{"compound": "ordered Sr₀.₅Ca₁.₅Ge", "space_group": "Pmc2₁", "method": "r2SCAN", "volume per atom [Å3/atom]": 29.2}
{"compound": "CaZnPb", "space_group": "P63mc", "method": "r2SCAN", "near-Fermi-level density of states (DOS, window half-width ≈ 0.2 eV) [states/eV per atom]": 0.098}
{"compound": "Si4PN3", "space_group": "C2/m", "method": "vdW-DF2", "remark": "doubtful: the gap is so narrow that the bands may be inverted", "orientationally averaged effective hole mass (harmonic average) [m_e]": 0.419}
{"compound": "Ti6VMoC4", "space_group": "R3m", "system": "neutral C vacancy (next to 6 Ti), 24-atom cell, from the pure elements", "method": "LDA", "remark": "doubtful: it includes the strain energy of another functional's geometry", "formation energy E_f [eV]": 2.88}
{"compound": "V₂CaO₅", "space_group": "Pmmn", "system": "Ir on the vanadium site (Ir(V)), on 1 of 8 sublattice sites", "method": "r2SCAN", "total spin moment per cell [μB]": 0.000, "maximum local spin moment [μB]": 1.015}
{"compound": "ordered Al₀.₅In₀.₅Bi₂Se₄", "space_group": "P2/m", "method": "SG4", "near-Fermi-level density of states (DOS, window half-width ≈ 0.4 eV) [states/eV per atom]": 0.392}
{"compound": "BiInAu₃Sb", "space_group": "Amm2", "method": "optB88-vdW", "near-Fermi-level density of states (DOS, window half-width ≈ 0.4 eV) [states/eV per atom]": 0.363}
{"compound": "vanadium trichloride (VCl₃)", "space_group": "P3̄1m", "system": "freestanding sheet, 2L", "method": "r2SCAN", "total magnetic moment per atom [μ_B/atom]": 0.50}